{"formula": "monoclinic GaTlRb2Te4", "sg": "C2/c", "xc": "DFT (r2SCAN)", "mass density [g/cm^3]": 4.88, "signed distance to the hull of all other phases (positive above) [meV per atom]": 10, "E_coh [eV per atom]": 2.70}